Simulation summary

r²SCAN+U shifted to the HSE06 gap run on CrCuGaO4 in P4122 finished: theoretical optical absorption onset relative to Eg = 0.00 eV, threshold energy for direct absorption of 10 per micrometer = 2.44 eV, direct optical absorption coefficient α at λ = 589 nm = 0.00 per μm, maximum theoretical PV efficiency for a 0.5-micrometer-thick absorber (direct absorption only) = 15.1 %
r2SCAN run on ScHfZr2N4 in P2/m finished: shear modulus = 172 GPa, elastic modulus (E) = 421 GPa, transverse contraction ratio = 0.22, theoretical density = 8.16 g cm⁻³, K = 255 GPa, universal anisotropy = 0.14
r2SCAN run on Ni8Si2P in Immm finished: average Bader charge of Ni = -0.09 e, average Bader charge of Si = 0.53 e, average Bader charge of P = -0.36 e
r2SCAN run on AlNb2Zr in Cmcm finished: DOS(EF) = 1.02 per eV per atom
r²SCAN+rVV10 run on Br12Rb3Sn4 in Im-3 finished: principal EFG component Vzz at the Br site = 30.3 ×10²¹ V/m², asymmetry parameter of the electric field gradient at Br = 0.11, Br quadrupolar coupling constant CQ (absolute value) = 226 MHz, highest pure quadrupole resonance frequency of bromine = 113 MHz
r²SCAN shifted to the HSE06 gap+SOC run on Cl6CsPbSc in P312 finished: threshold energy for direct absorption of 1 per micrometer = 4.79 eV, theoretical optical absorption onset relative to Eg = 0.00 eV, threshold energy for direct absorption of 10 per micrometer = 4.79 eV, direct optical absorption coefficient α at λ = 589 nm = 0.00 per μm, maximum theoretical PV efficiency for a 0.5-micrometer-thick absorber (direct absorption only) = 0.0 %
r2SCAN run on As4HfTi3 in P3m1 finished: plasma frequency = 2.48 eV, Fermi-surface rms average of vF = 3.08 ×10⁵ m/s, interconnect figure of merit ρλ = 26.5 ×10⁻¹⁶ Ω m², lowest free-carrier plasma energy = 1.90 eV, maximum plasma frequency = 2.72 eV, best-axis ρλ = 23.1 ×10⁻¹⁶ Ω m²
r2SCAN run on Au4SnSr5 in P4/mmm finished: plasma frequency = 4.60 eV, Fermi-surface rms average of vF = 6.26 ×10⁵ m/s, interconnect figure of merit ρλ = 16.0 ×10⁻¹⁶ Ω m², lowest free-carrier plasma energy = 3.20 eV, maximum plasma frequency = 5.16 eV, best-axis ρλ = 12.6 ×10⁻¹⁶ Ω m²
r²SCAN+rVV10 shifted to the HSE06 gap run on Cl6KNa2Tl3 in C2/m finished: long-wavelength index of refraction = 1.86, electronic contribution to the dielectric constant = 3.46, optical constant n at 589 nm = 1.91, birefringence in the long-wavelength limit = 0.034, 589 nm birefringence = 0.036, Abbe's number = 24
r2SCAN run on BaBr2F8 (barium tetrafluoridobromate(III)) in I-4 finished: 16 component of the elastic stiffness tensor in Voigt notation = -6.5 GPa
GW (G0W0@r²SCAN) run on rhombohedral lithium metaniobate in R3c finished: theoretical band gap Eg = 5.37 eV; vs measured: band gap = 4.2 eV (trigonal, single crystal)
r2SCAN run on CrCuS4Ti in Pnma finished: Cr quadrupolar coupling constant CQ (absolute value) = 8.93 MHz, highest pure quadrupole resonance frequency of chromium = 4.60 MHz, principal EFG component Vzz at the Ti site = -1.63 ×10²¹ V/m², asymmetry parameter of the electric field gradient at Ti = 0.99, Ti quadrupolar coupling constant CQ (absolute value) = 9.72 MHz, highest pure quadrupole resonance frequency of titanium = 1.86 MHz
r2SCAN run on Ag2CuF6 in P21/c finished: mean atomic volume = 14.3 Å3/atom
r²SCAN+rVV10 run on CsP2S2Se5Y in C2 finished: heat of formation = -0.90 eV per atom
r2SCAN run on BaO6TeZr in P-31c finished: r2SCAN band gap without spin-orbit coupling = 3.51 eV
r2SCAN run on HfPdGe in P21/m finished: Ge 4p PDOS per atom integrated over occupied states = 3.1, band center ε_4p − EF of occupied Ge states = -3.79 eV